Calculated properties

compound & symmetry & theory & elastic constant C11 [GPa] & elastic constant C12 [GPa] & elastic constant C13 [GPa] & elastic constant C22 [GPa] & elastic constant C23 [GPa] & elastic constant C33 [GPa] \\
\hline
orthorhombic MgCd₂S₃ & Imm2, orthorhombic & r2SCAN & 91.1 & 36.2 & 53.6 & 91.0 & 53.2 & 72.8 \\